Formula	System	Functional	Remark	Result
BPSG with an atomic ratio B:P:Si = 3:2:14 (modeled as Si28B6P4O75)	reaction B-O + H2 → B-H + H-O of one molecule with one B-O bond, one scissile bond (1.37 Å, chosen for a low TS), attacked B center bound to 3 O, leaving-group O to 1 B and 1 Si at 129° to the scissile bond	PBE0-D3(BJ) on r2SCAN+rVV10 geometries	the glass is a bond-switching model	calculated band gap E_g at Γ of the pristine host (no molecule present) 7.63 eV; calculated Γ-point band gap of the supercell in the pre-reaction complex 7.68 eV; calculated E_g (supercell, Γ, product state) 7.67 eV
clean (110) facet of W	reaction Mo(C6H6)2 → C12H11Mo* + H* (by C-H scission) at a full inhibitor layer of acetylacetone (enol) (bound by Hacac → C5H7O2* + ½ H2; 2.7 per nm²), surface cell area 1.48 nm²	r2SCAN+rVV10	not checked against measurements; a structure isn't fully relaxed	ΔE_r for forming the adsorbed products from the non-interacting reactants 1.98 eV
a-AlF3	ligand transfer F* + Si(CH3)4 → CH3* + SiF(CH3)3, which hands CH3 to a top Al atom (originally bonded to 5 F), 1.39 nm² supercell	rev-vdW-DF2//r2SCAN+rVV10	r2SCAN+rVV10 missed its lab check on barriers; a lower path may exist; one site of one small amorphous model	activation energy E_a, referenced to the adsorbed state 1.86 eV; E_TS − E_separated reactants 1.30 eV; E_TS − E_products(ads) 1.35 eV
1L-MoS2	one impact of a neutral 5 eV H atom, incident along the normal, aimed at a point 0.1 Å from the highest Mo atom, on a line that passes 1.77 Å from S at the top and 1.80 Å from S at the top, slab at 0 K, at the moment of the greatest force on the projectile	r2SCAN molecular dynamics	one trajectory, not a mean	force experienced by the projectile 24.6 eV/Å; distance between the projectile and the nearest Mo atom 1.12 angstrom; instantaneous penetration depth of the projectile from the topmost host atom (negative above it) 0.45 angstrom; kinetic energy E_kin of the bombarding particle 0.05 eV
clean (0001) facet of Ru	reaction RuO4 → RuO3* + O* at a full inhibitor layer of butylphosphonic acid (bound by BuPO3H2 → PC4H10O3* + ½ H2; 5.7 per nm²), 1.57 nm² surface unit cell, gas-phase pressure of 10 Pa	transition-state theory on rev-vdW-DF2//r2SCAN+rVV10	not checked against measurements; each molecule is taken to wait as the bound ion; from a constrained structure, not a true saddle; includes a rearrangement of the surface; the adsorbed precursor is ionized, so this holds only at about one per cell; the inhibitors move aside, over an unknown barrier; the reference layer relaxed to a lower form; the top may be a constrained point on the way into the layer; with estimated vibrations	log10[k(250 °C)/s⁻¹] for the adsorbed precursor state reacting -14.6
wurtzite GaN with Sc on 25% of the cation sites	stress-free, one quasi-random Ga36Sc12N48 cell, single domain	r2SCAN+rVV10	this method missed its lab check	piezoelectric charge constant d33 8.9 pm/V; piezoelectric charge constant d31 -3.6 pm/V; piezoelectric charge constant d15 -3.4 pm/V; d33,f with in-plane substrate clamping, along c 5.64 pm/V
hydroxylated monoclinic ZrO2 (-111) surface with a bridging OH density of 4.5 nm⁻²	reaction [C2H3O2]* + Zr(NMe2)4 → NMe2* + [C2H3O2]Zr(NMe2)3* (Zr(NMe2)4 = tetrakis(dimethylamido)zirconium) at a full inhibitor layer of acetic acid (bound by AcOH + OH* → C2H3O2* + H2O; 4.5 per nm²), less one molecule per cell,, 1.33 nm² surface unit cell, gas-phase pressure of 10 Pa	transition-state theory on HSE06-D3(BJ)//r2SCAN+rVV10	not checked against measurements; from a constrained structure, not a true saddle; in the adsorbed product the ligand only bridges to the surface; the constraint may raise the top; the product can fall back, so it assumes a further step that takes 1 s; with estimated vibrations	base-10 logarithm of the per-site net rate in s⁻¹ at 150 °C, assuming no competing reactions -13.9; base-10 logarithm of the per-site net rate in s⁻¹ at 250 °C, assuming no competing reactions -15.3; base-10 logarithm of the per-site net rate in s⁻¹ at 350 °C, assuming no competing reactions -16.3
amorphous phase of In-Ga-Zn-O with 1:1:2 cation stoichiometry	O atom (bonded to 2 In and 2 Zn; 3.16 Å from the defect) at interstitial H (charge -1; as H on metal; nearest metals Zn at 1.7 Å, Zn at 1.9 Å, In at 2.2 Å, Zn at 2.7 Å and Ga at 3.5 Å)	LAK on r2SCAN geometries	such values missed their lab check; a learned potential made the glass; usually not the lowest form at this charge	¹⁷O NMR quadrupolar coupling parameter C_Q 1.88 MHz